DFT results

Q: What does EAM (force field) give for Ni3Ag5 [No. 65]?
A: The modulus of rigidity (Hill average) is 38.69 GPa, the Young's modulus E in the Hill approximation is 104.9 GPa, the max. Γ phonon freq. (computed cell) is 206.7 1/cm, the Poisson's ratio νH in the Hill approximation is 0.355, the vL (polycrystal) is 4.204 km/s and the aggregate shear-wave velocity VS is 1.992 km/s.

Task: estimate the SevenNet-l3i5+D3(BJ) (machine-learned potential) result for YInGa2Al2N6 [No. 5].
Answer: modulus of rigidity (Hill average) 57.54 GPa, Young's modulus E in the Hill approximation 154.2 GPa, max. Γ phonon freq. (computed cell) 684.5 1/cm, alloy formation enthalpy from the Imm2 parent compounds InGaAlN3 and YGaAlN3 -14.32 meV atom⁻¹, Poisson's ratio νH in the Hill approximation 0.340 and vL (polycrystal) 6.755 km/s

Q: What does SevenNet-l3i5 (machine-learned potential) give for KRbSe2O8F2 [No. 1]?
A: The modulus of rigidity (Hill average) is 5.38 GPa, the Young's modulus E in the Hill approximation is 13.89 GPa, the max. Γ phonon freq. (computed cell) is 909.2 1/cm, the alloy formation enthalpy from the P-1 parent compounds RbSeO4F and KSeO4F is 1.588 meV atom⁻¹, the Poisson's ratio νH in the Hill approximation is 0.291 and the vL (polycrystal) is 2.470 km/s.

Task: estimate the PET-OMat-S (machine-learned potential) result for Sc2TaB2 [C2/c].
Answer: modulus of rigidity (Hill average) 60.01 GPa, Young's modulus E in the Hill approximation 149.7 GPa, max. Γ phonon freq. (computed cell) 599.4 1/cm, Poisson's ratio νH in the Hill approximation 0.248, vL (polycrystal) 5.491 km/s and aggregate shear-wave velocity VS 3.180 km/s